Calculated properties

substrate-free Hf0.5Zr0.5O2 film 6 cation layers thick, cut parallel to the (110) plane of the tetragonal P42/nmc crystal, indexed on a 3.6 × 3.6 × 5.2 Å cell, Hf and Zr in alternate planes, with 2 NH3 taken up on each face per 26 Å² cell by r2SCAN+rVV10 (remark: not checked against measurements; the bare film is only metastable; it may have no barrier to the lower form; only metastable) -> energy change from the bare film (per NH3 taken up, negative if favorable) -1.015 eV
a free-standing (001) film of 6 cation layers cut from antipolar orthorhombic (Pbca) HfO2, indexed on a 10.0 × 5.2 × 5.0 Å cell, with 2 × (O replaced by 2 F) on each face per 52 Å² cell by r2SCAN+rVV10 (remark: not checked against measurements; the bare film is only metastable) -> energy change from the bare film (per O replaced by 2 F, taking up HF and giving off H2O, negative if favorable) -2.748 eV, change in ionisation energy from the bare film (from the bulk band edge, mean of both faces) 1.27 eV
a free-standing (101) film of 8 cation layers cut from polar orthorhombic (Pca21) ZrO2, polar axis c, with 1 NH3 taken up on each face per 37 Å² cell by r2SCAN on r2SCAN+rVV10 geometries (remark: not checked against measurements; includes the effect of the field from its faces' net charge; the bare film is only metastable; it may have no barrier to the lower form; only metastable) -> energy change from the bare film (per NH3 taken up, negative if favorable) -1.453 eV